Computed values

* CsYP4O12 (C2/c): r2SCAN+rVV10 density 3.68 g/cm³, energy above competing phases 13 meV/atom, cohesive energy 5.68 eV/atom
* wurtz-stannite Ag2HgGeS4 (Pmn21): r2SCAN+rVV10 density 5.64 g/cm³, energy above competing phases -3 meV/atom, cohesive energy 3.21 eV/atom; vs measured: Ag2HgGeS4 (orthorhombic): density = 5.629 g/cm³ (X-ray density)
* BiSbTe2S (R3m): rev-vdW-DF2 density 6.65 g/cm³, energy above competing phases 3 meV/atom
* Sc2Cu5Zn2Ga (R-3m), spin-restricted: r2SCAN density 7.19 g/cm³, cohesive energy 3.59 eV/atom, states at Fermi level 0.343 per eV per atom
* SrMgNi(PO4)2 (P-1): r2SCAN+U density 3.94 g/cm³, energy above competing phases -1 meV/atom
* CaHf3N4 (Pm-3m): r2SCAN density 10.93 g/cm³, energy above competing phases 95 meV/atom, cohesive energy 6.82 eV/atom, states at Fermi level 0.18 per eV per atom
* alpha-cristobalite GeO2 (P41212): r2SCAN density 3.94 g/cm³, energy above competing phases 72 meV/atom, cohesive energy 4.93 eV/atom; vs measured: GeO2 (phase not stated): density = 4.25 g/cm³; GeO2 (tetragonal, P42/mnm): cohesive energy = 4.9919 eV per atom (0 K)
* pyrite-type PtSb2 (Pa-3): r2SCAN density 10.59 g/cm³, energy above competing phases -183 meV/atom, cohesive energy 4.12 eV/atom, states at Fermi level 0.04 per eV per atom; vs measured: density = 10.964 g/cm³ (300 K)
* AlTa3N4 (Pm-3m): r2SCAN density 12.57 g/cm³, energy above competing phases 570 meV/atom, cohesive energy 6.68 eV/atom, states at Fermi level 0.44 per eV per atom
* MgFeGaO4 (Imma): r2SCAN density 4.80 g/cm³, energy above competing phases 59 meV/atom, cohesive energy 5.12 eV/atom
* rhombohedral LaFeO3 (R-3c): r2SCAN+U density 6.63 g/cm³, energy above competing phases 6 meV/atom; vs measured: LaFeO3 (orthorhombic, Pnma): density = 6.63 g/cm³
* Ti2C (R-3m): r2SCAN density 4.52 g/cm³, energy above competing phases 20 meV/atom, cohesive energy 6.39 eV/atom, states at Fermi level 0.67 per eV per atom
* TaAl2 (I41/amd): r2SCAN density 8.16 g/cm³, energy above competing phases 87 meV/atom, cohesive energy 5.32 eV/atom, states at Fermi level 0.307 per eV per atom
* Sc4SbTe4 (C2/m): r2SCAN+rVV10 density 5.42 g/cm³, energy above competing phases 6 meV/atom, cohesive energy 4.65 eV/atom, states at Fermi level 0.30 per eV per atom
* Y3GaS2 (Immm): HSE06 density 4.91 g/cm³, energy above competing phases 14 meV/atom
* ErWC2 (Pnma): r2SCAN density 12.25 g/cm³, energy above competing phases -5 meV/atom, states at Fermi level 0.28 per eV per atom
* Li2NiTiO4 (P2/m): r2SCAN+U density 4.27 g/cm³, energy above competing phases 38 meV/atom
* SrCa3Ni (P-1): r2SCAN density 2.44 g/cm³, energy above competing phases 44 meV/atom, cohesive energy 2.55 eV/atom, states at Fermi level 0.77 per eV per atom
* MgSnAsP (I212121): r2SCAN+rVV10 density 3.97 g/cm³, energy above competing phases 3 meV/atom, cohesive energy 3.37 eV/atom
* YTa7O19 (P-6c2): r2SCAN density 8.29 g/cm³, energy above competing phases -4 meV/atom, cohesive energy 7.41 eV/atom
* HfRh2 (Pnma): r2SCAN density 13.45 g/cm³, energy above competing phases 19 meV/atom, cohesive energy 6.62 eV/atom, states at Fermi level 0.55 per eV per atom
* La4Ga6O15 (Ima2): r2SCAN density 5.94 g/cm³, energy above competing phases 12 meV/atom, cohesive energy 5.79 eV/atom
* Ba2YFe3O8 (P4/mmm): r2SCAN+U density 6.00 g/cm³, energy above competing phases 1 meV/atom
* Ti8In4BN3 (P-3m1): r2SCAN density 6.27 g/cm³, energy above competing phases 37 meV/atom, cohesive energy 5.24 eV/atom, states at Fermi level 0.58 per eV per atom